First-principles data

| Formula | Symmetry | System | Theory | Remark | Result |
|---|---|---|---|---|---|
| TmMoO4Cl | C2/m, no. 12 | CB electrons | r²SCAN with spin–orbit coupling | - | largest ratio of power factor to scattering time at room temperature 5.0 ×10¹⁰ W/(m K² s); largest ratio of power factor to scattering time at 600 K 12 ×10¹⁰ W/(m K² s); largest ratio of power factor to scattering time at 900 K 16 ×10¹⁰ W/(m K² s) |
| Ba2CaTe3 | P-3m1, no. 164 | - | r²SCAN+rVV10 | - | constant-volume specific heat capacity at 298 K 0.210 J g⁻¹ K⁻¹ |
| Bi2TeS2 | R3m, no. 160 | - | r2SCAN | signs depend on the cell's orientation | nonlinear optical coefficient d22 299 pm/V; nonlinear optical coefficient d31 145 pm/V; nonlinear optical coefficient d33 71.0 pm/V |
| Zn2SiF8 | C2/m | at 300 K | r2SCAN | - | a-axis κph within one 100 nm crystallite 2.2 W/m-K; lattice thermal conductivity κL of an individual 100 nm crystallite along the b axis 4.0 W/m-K; c-axis κph within one 100 nm crystallite 3.0 W/m-K |
| ZnCrTiS4 | Imma | at 300 K | r2SCAN | - | frequency below which phonons contribute 50% of κL in 100 nm grains 75 1/cm; frequency below which phonons contribute 90% of κL in 100 nm grains 176 1/cm |
| K2LiBO3 | C2, no. 5 | - | r2SCAN | - | constant-volume specific heat capacity at 298 K 0.872 J g⁻¹ K⁻¹ |
| ErCoO3 perovskite | - | - | r²SCAN+U | - | phonon cut-off frequency ν_max 700 1/cm; highest Γ-point LO phonon wavenumber 700 1/cm; DOS-weighted average phonon frequency ωav 382 1/cm; ΘD from the first moment of the phonon DOS 733 K; max. phononic bandgap width 37 1/cm; zero-point energy 71.1 meV per atom |
| MnCoGe | P3m1 | at 600 K | r2SCAN | metallic, and in good metals electrons carry most of the heat; by PBEsol, their part is 15 W/(m K) at 300 K; the lattice part leaves out scattering by electrons, so may be too high | lattice thermal conductivity κL 1.9 W/m-K; κ_lat without phonon-isotope scattering 1.9 W/m-K; κ_lat (grain size 100 nm) 1.7 W/m-K; lattice thermal diffusivity αL 0.60 mm²/s; ρc_v 3.17 MJ/(m³ K); mode-heat-capacity-weighted average anharmonic linewidth as a percentage of frequency 7.3 |
| RbAgZrSeS2 | P21/m, no. 11 | for T = 300 K | r²SCAN+rVV10 | - | lattice thermal conductivity κL 1.3 W/m-K; κ_lat without phonon-isotope scattering 1.3 W/m-K; κ_lat (grain size 100 nm) 0.95 W/m-K; lattice thermal diffusivity αL 0.83 mm²/s; ρc_v 1.57 MJ/(m³ K); mode-heat-capacity-weighted average anharmonic linewidth as a percentage of frequency 4.0 |
| ZnIr2S4 | Fd-3m, no. 227 | valence-band holes | HSE06 with spin–orbit coupling | - | thermopower at 600 K for a doping level of 1e+18 cm⁻³ 802 μV K⁻¹; thermopower at 600 K for a doping level of 1e+19 cm⁻³ 604 μV K⁻¹; thermopower at 600 K for a doping level of 1e+20 cm⁻³ 405 μV K⁻¹; thermopower at 600 K for a doping level of 1e+21 cm⁻³ 205 μV K⁻¹ |
| Ca2MgSbAs | Cmc21, no. 36 | - | r²SCAN+rVV10 | - | average on-site force constant of Ca 67 N/m; average on-site force constant of Mg 87 N/m; average on-site force constant of Sb 94 N/m; average on-site force constant of As 97 N/m |
| RbAgO | I4/mmm, no. 139 | - | HSE06 | - | electronic part of the relative permittivity (εel) 3.28; optical refractive index 1.81; birefringence Δn 0.178; R (below Eg) 0.083; electronic polarizability αe 7.54 Å³ per formula unit |
| BiP5 | P21/m, no. 11 | CB electrons | r²SCAN with spin–orbit coupling | The undoped crystal's own electrons and holes change the coefficient by 10 μV/K or more up to 10²⁰ per cm³ at 300 K, up to 10²⁰ at 600 K and up to 10²¹ at 900 K, and the second set's often at heavier doping and lower temperature too. Those values hang on the overlap, and on giving electrons and holes the same relaxation time. r2SCAN can close a real gap. HSE06 gives these bands no gap | thermopower at room temperature for a doping level of 1e+18 cm⁻³ -11 μV K⁻¹; thermopower at room temperature for a doping level of 1e+19 cm⁻³ -12 μV K⁻¹; thermopower at room temperature for a doping level of 1e+20 cm⁻³ -22 μV K⁻¹; thermopower at room temperature for a doping level of 1e+21 cm⁻³ -30 μV K⁻¹ |
| CsHgBr3 | P3121, no. 152 | CB electrons | r²SCAN with spin–orbit coupling | - | thermopower at room temperature for a doping level of 1e+18 cm⁻³ -408 μV K⁻¹; thermopower at room temperature for a doping level of 1e+19 cm⁻³ -216 μV K⁻¹; thermopower at room temperature for a doping level of 1e+20 cm⁻³ -69 μV K⁻¹ |
| alpha-Hf2O(PO4)2 | C2/m, no. 12 | - | r2SCAN | - | position of the strongest Raman peak 1031 1/cm; percentage contribution of the strongest mode to the total integrated Raman intensity 11; Raman scattering efficiency of the most intense mode 35 ×10⁻⁹ per cm per sr; combined scattering efficiency of all Raman-active modes 300 ×10⁻⁹ per cm per sr; mean optical dielectric constant 3.12 |
| β-TaON | P21/c | - | r2SCAN | - | binding energy Eb of the Frohlich hole polaron 128 meV; electron polaron binding energy (Fröhlich model) 91 meV |